Crystal; Space group; Case; Functional; Remark; Result
tetragonal MgLaRhSi2; #119; Zn_{Si}, 1/10 substitution; r2SCAN; -; "lattice constant a 4.170 Å; lattice constant c 10.92 Å; mean distance from the doped site to its 5 nearest neighbours 2.612 Å; change in volume per atom 0.687 %"
orthorhombic ScCuHfS4; #74; As_{S} (next to 1 Cu, 1 Hf and 2 Sc), 1/16 substitution; r2SCAN; -; "lattice constant a 7.356 Å; lattice constant b 7.343 Å; lattice constant c 10.46 Å; mean distance from the doped site to its 4 nearest neighbours 2.567 Å; change in volume per atom 0.764 %"
monoclinic K2H2VOF5; #15; Pb_{V}, 1/4 substitution; PBEsol; -; "lattice constant a 10.11 Å; lattice constant b 7.936 Å; lattice constant c 7.859 Å; mean distance from the doped site to its 6 nearest neighbours 2.453 Å; change in volume per atom 5.246 %"
trigonal TaNbAgS4; #156; -; r2SCAN+D3(BJ); -; "lattice constant a 3.353 Å; lattice constant c 13.36 Å; density 6.507 g/cm³; mean distance to the nearest neighbour 2.445 Å; mean spacing of the layers 13.36 Å"
monoclinic CoPt2Al4; #12; -; r2SCAN; -; "lattice constant a 7.211 Å; lattice constant b 4.170 Å; lattice constant c 7.194 Å; density 9.074 g/cm³; mean distance to the nearest neighbour 2.531 Å; mean distance from Co to its 14 nearest neighbours 2.721 Å"
orthorhombic AuAg; #74; -; r2SCAN; -; "lattice constant a 4.105 Å; lattice constant b 4.151 Å; lattice constant c 40.88 Å; density 14.53 g/cm³; mean distance to the nearest neighbour 2.896 Å; shortest distance between two atoms 2.894 Å"
tetragonal ordered InP0.8Sb0.2; #119; S_{P} (site 2 of 2), 25% S doping; r2SCAN; -; "lattice constant a 4.359 Å; lattice constant c 29.72 Å; mean distance from the doped site to its 4 nearest neighbours 2.633 Å; change in volume per atom 2.805 %"
pyrochlore-type La2Zr2O7; -; As_{O} (next to 4 La), 1/28 substitution; HSE06; -; "lattice constant a 10.98 Å; mean distance from the doped site to its 4 nearest neighbours 2.748 Å; change in volume per atom 5.572 %"
Ta4Cr2C3; P3m1; W substituting for Ta (site 4 of 4), 1 in 16; r2SCAN; -; "lattice constant a 3.039 Å; lattice constant c 13.96 Å; mean distance from the doped site to its 3 nearest neighbours 2.139 Å; change in volume per atom -0.530 %"
tetragonal CrRhNi2; #123; Fe_{Cr}, 1/8 substitution; PBEsol; -; "lattice constant a 3.563 Å; lattice constant c 3.621 Å; mean distance from the doped site to its 12 nearest neighbours 2.541 Å; change in volume per atom -0.138 %"
tetragonal CuCd2GaTe4; #121; Al_{Cd}, 1/8 substitution; r2SCAN; -; "lattice constant a 6.279 Å; lattice constant c 12.62 Å; mean distance from the doped site to its 4 nearest neighbours 2.667 Å; change in volume per atom -0.126 %"
rhombohedral WSn3S4Se4; #160; -; r2SCAN; -; "lattice constant a 7.588 Å; lattice constant c 18.20 Å"
columbite TiO2; -; Ca_{Ti}, 1/8 substitution; PBEsol; -; "lattice constant a 4.603 Å; lattice constant b 5.589 Å; lattice constant c 5.011 Å; mean distance from the doped site to its 6 nearest neighbours 2.256 Å; change in volume per atom 5.954 %"
Y2Rh3Sn5; Cmc21; Cd substituting for Sn (site 2 of 5), 10% Cd; r2SCAN; -; "lattice constant a 4.446 Å; lattice constant b 26.19 Å; lattice constant c 7.199 Å; mean distance from the doped site to its 4 nearest neighbours 2.807 Å; change in volume per atom -0.333 %"
orthorhombic AgC6F5; #63; B_{C} (site 1 of 4), 8.33% B doping; HSE06+D3; doubtful: two programs disagree under rVV10; "lattice constant a 10.23 Å; lattice constant b 11.46 Å; lattice constant c 5.599 Å"
layered LiNbO2; -; As_{Li}, 1/8 substitution; r2SCAN; -; "lattice constant a 2.914 Å; lattice constant c 11.14 Å; mean distance from the doped site to its 6 nearest neighbours 2.397 Å; change in volume per atom 7.588 %"